First-principles data

rev-vdW-DF2 gives Co(CO)4 adsorbed on Co/Si-terminated CoSi(100) precovered with 2.6 N(CH3)2 per nm² (1.17 nm² cell) (remark: an adsorbed state may be short-lived; it may split as it lands) a shortest Co-Si distance (adsorbate Co, surface Si) of 2.45 Å, a minimum Co-Co bond length between adsorbate and surface of 2.60 Å, a shortest C-Co distance (adsorbate C, surface Co) of 1.82 Å, a d_max(Co-C) within the adsorbate of 2.06 Å and a d_max(C-O) within the adsorbate of 1.19 Å.